DFT results

crystal; theory; remark; result
amorphous 76.4SiO2-18.8CaO-4.7P2O5 (mol%); r2SCAN; a learned potential made the glass; static dielectric constant 5.48
a-Sb25As15Se60; r2SCAN+D3; a learned potential made the glass; E_form -0.128 eV per atom
amorphous In81Sn19 oxide; r2SCAN; a learned potential made the glass; static dielectric constant 15.7
amorphous 57.5In2O3-18.9SiO2-15.7SnO2-7.9HfO2 (mol%); r2SCAN with HSE06's shift; a learned potential made the glass; real part of the refractive index at 633 nm 2.027
amorphous 27.4Al2O3-45.9TiO2-26.8HfO2 (mol%); r2SCAN+rVV10; a learned potential made the glass; "gravimetric density 5.145 g/cm3; elastic modulus (E) 153 GPa; average cation CN 5.50; average bond length d_avg 1.943 Å; E_form -3.37 eV per atom"
amorphous Sb32Ge9S31Se28; r2SCAN with HSE06's shift; a learned potential made the glass; real part of the refractive index at 1550 nm 2.853
amorphous 51.9HfO2-17.9Al2O3-24.7ZrO2-5.6La2O3 (mol%); r2SCAN+rVV10; a learned potential made the glass; "gravimetric density 6.842 g/cm3; elastic modulus (E) 140 GPa; average cation CN 5.97; average bond length d_avg 2.091 Å; E_form -3.59 eV per atom"
amorphous 90SiO2-10BaO (mol%); r2SCAN; a learned potential made the glass; static dielectric constant 5.06
amorphous Al80B20 oxynitride with 34% N; r2SCAN+rVV10; a learned potential made the glass; "gravimetric density 2.994 g/cm3; elastic modulus (E) 162 GPa; average cation CN 4.11; average bond length d_avg 1.778 Å; E_form -2.41 eV per atom"
a-Si33Sb20Te32Se15; r2SCAN with HSE06's shift; a learned potential made the glass; real part of the refractive index at 1550 nm 3.322
amorphous 32.4Y2O3-52.9HfO2-14.7Al2O3 (mol%); r2SCAN+rVV10; a learned potential made the glass; "gravimetric density 6.458 g/cm3; elastic modulus (E) 129 GPa; average cation CN 6.02; average bond length d_avg 2.152 Å; E_form -3.69 eV per atom"
a-Ge31Te36Se33; r2SCAN with HSE06's shift; a learned potential made the glass; real part of the refractive index at 1550 nm 3.519
a-Al0.57Zr0.22Hf0.21O1.063N0.434; r2SCAN+rVV10; a learned potential made the glass; "gravimetric density 5.464 g/cm3; elastic modulus (E) 171 GPa; average cation CN 5.15; average bond length d_avg 1.997 Å; E_form -2.82 eV per atom"
a-As39Sb16Ge8Te37; r2SCAN with HSE06's shift; "a learned potential made the glass; this method failed a lab check: Tauc gap, between like materials"; computed optical band gap (Tauc) 0.549 eV
amorphous 51TiO2-49HfO2 (mol%); r2SCAN; a learned potential made the glass; static dielectric constant 22.6
amorphous 78.3SiO2-15.9BaO-5.8B2O3 (mol%); r2SCAN; a learned potential made the glass; static dielectric constant 5.36
amorphous 62.8In2O3-14.2Ga2O3-23ZnO (mol%); r2SCAN; a learned potential made the glass; static dielectric constant 15.5
amorphous 71SiO2-29CaO (mol%); r2SCAN; a learned potential made the glass; static dielectric constant 6.41
amorphous Ge14Te71Se15; r2SCAN+rVV10; a learned potential made the glass; "gravimetric density 5.350 g/cm3; elastic modulus (E) 17.9 GPa; mean coordination number 2.40; average bond length d_avg 2.678 Å; E_form 0.0409 eV per atom"
amorphous Ti83Pb17 oxide; r2SCAN; a learned potential made the glass; static dielectric constant 29.7
amorphous 45.1Ga2O3-18.9In2O3-36.1ZnO (mol%); r2SCAN; a learned potential made the glass; static dielectric constant 12.3
amorphous Si46N40H14 at 2.864 g/cm³; r2SCAN+rVV10; a learned potential made the glass; "elastic modulus (E) 211 GPa; mean coordination number 3.57; average bond length d_avg 1.848 Å; E_form -0.649 eV per atom; hydrostatic pressure 4.4 GPa"
amorphous Ge21Sb13Te66; r2SCAN with HSE06's shift; a learned potential made the glass; real part of the refractive index at 1550 nm 4.676
amorphous Ge22Sb12Se66; r2SCAN; a learned potential made the glass; static dielectric constant 11.8
amorphous 67.1ZrO2-22Al2O3-11TiO2 (mol%); r2SCAN; a learned potential made the glass; static dielectric constant 18.6
amorphous 40.7SiO2-35.8SrO-13B2O3-10.5Al2O3 (mol%); r2SCAN; a learned potential made the glass; static dielectric constant 7.48
amorphous 65.6HfO2-31.8ZrO2-2.6Ta2O5 (mol%); r2SCAN with HSE06's shift; a learned potential made the glass; "computed optical band gap (Tauc) 5.30 eV; real part of the refractive index at 633 nm 2.126"
amorphous In44Zn31Sn25 oxide; r2SCAN; a learned potential made the glass; static dielectric constant 15.3
amorphous 42.7ZrO2-29.2SiO2-24HfO2-4.2La2O3 (mol%); r2SCAN; a learned potential made the glass; static dielectric constant 17.8
a-Ge34Se50Te16; r2SCAN; a learned potential made the glass; static dielectric constant 13.7
amorphous 67.3Nb2O5-19.6Ta2O5-13.1TiO2 (mol%); r2SCAN+rVV10; a learned potential made the glass; "gravimetric density 4.903 g/cm3; elastic modulus (E) 79.6 GPa; average cation CN 5.65; average bond length d_avg 1.964 Å; E_form -2.91 eV per atom"
a-B0.63Al0.37O1.018N0.321; r2SCAN; a learned potential made the glass; static dielectric constant 6.20